{"compound": "PbCrF4", "space_group": "P4/mbm", "method": "r²SCAN+U", "D_calc [g/cm3]": 6.11}
{"compound": "tetragonal K₂Cu₃Te₃", "space_group": "P4/nmm", "method": "r2SCAN", "D_calc [g/cm3]": 5.12, "signed distance to the hull of all other phases (positive above) [meV per atom]": 54, "cohesive energy (E_coh) [eV atom⁻¹]": 3.05, "density of states at the Fermi level [per eV per atom]": 0.43}
{"compound": "Li2CoOSe", "space_group": "Pmma", "method": "r2SCAN", "D_calc [g/cm3]": 4.55, "signed distance to the hull of all other phases (positive above) [meV per atom]": 65, "cohesive energy (E_coh) [eV atom⁻¹]": 3.96}
{"compound": "Li2VBr4", "space_group": "Cmmm", "method": "r²SCAN+U+rVV10", "D_calc [g/cm3]": 4.02, "signed distance to the hull of all other phases (positive above) [meV per atom]": 0}
{"compound": "tetragonal K₂CuCoF₆", "space_group": "P4₂/mcm", "method": "r²SCAN+U", "D_calc [g/cm3]": 3.96, "signed distance to the hull of all other phases (positive above) [meV per atom]": 32}
{"compound": "monoclinic NaB₂F₇", "space_group": "P2₁", "system": "ISPIN = 1", "method": "PBE", "D_calc [g/cm3]": 2.03, "cohesive energy (E_coh) [eV atom⁻¹]": 5.06}
{"compound": "SiAsH", "space_group": "R-3", "method": "r2SCAN", "D_calc [g/cm3]": 3.20, "signed distance to the hull of all other phases (positive above) [meV per atom]": 44, "cohesive energy (E_coh) [eV atom⁻¹]": 3.33}
{"compound": "orthorhombic TcI₃", "space_group": "Pmmn", "method": "r2SCAN", "D_calc [g/cm3]": 5.37, "signed distance to the hull of all other phases (positive above) [meV per atom]": 35, "cohesive energy (E_coh) [eV atom⁻¹]": 2.69}
{"compound": "KRe2P2", "space_group": "I4/mmm", "method": "r2SCAN", "D_calc [g/cm3]": 7.63, "signed distance to the hull of all other phases (positive above) [meV per atom]": 82, "cohesive energy (E_coh) [eV atom⁻¹]": 4.87, "density of states at the Fermi level [per eV per atom]": 0.75}
{"compound": "orthorhombic NbReNi₂B₂", "space_group": "Pmc2₁", "method": "PBE", "D_calc [g/cm3]": 10.94, "signed distance to the hull of all other phases (positive above) [meV per atom]": 38, "cohesive energy (E_coh) [eV atom⁻¹]": 6.57, "density of states at the Fermi level [per eV per atom]": 0.43}
{"compound": "Sr2CuTaO6", "space_group": "C2/m", "method": "r2SCAN", "D_calc [g/cm3]": 7.03, "signed distance to the hull of all other phases (positive above) [meV per atom]": 26, "cohesive energy (E_coh) [eV atom⁻¹]": 5.89}
{"compound": "hexagonal Sc₂CdC", "space_group": "P6₃/mmc", "method": "r2SCAN", "D_calc [g/cm3]": 4.82, "cohesive energy (E_coh) [eV atom⁻¹]": 4.71, "density of states at the Fermi level [per eV per atom]": 0.54}
{"compound": "orthorhombic CrVTeBr₃", "space_group": "Ima2", "method": "r²SCAN+U+rVV10", "D_calc [g/cm3]": 4.95, "signed distance to the hull of all other phases (positive above) [meV per atom]": 55}
{"compound": "orthorhombic CaMn₂B₆", "space_group": "Immm", "method": "PBE", "D_calc [g/cm3]": 4.37, "cohesive energy (E_coh) [eV atom⁻¹]": 5.69, "density of states at the Fermi level [per eV per atom]": 0.38}
{"compound": "rhombohedral KZn₄P₃", "space_group": "R3̄m", "method": "r2SCAN", "D_calc [g/cm3]": 4.10, "signed distance to the hull of all other phases (positive above) [meV per atom]": -8, "cohesive energy (E_coh) [eV atom⁻¹]": 2.52}
{"compound": "cubic Ti₆Al₂H", "space_group": "Fm3̄m", "method": "r2SCAN", "D_calc [g/cm3]": 4.27, "signed distance to the hull of all other phases (positive above) [meV per atom]": 7, "cohesive energy (E_coh) [eV atom⁻¹]": 4.53, "density of states at the Fermi level [per eV per atom]": 0.58}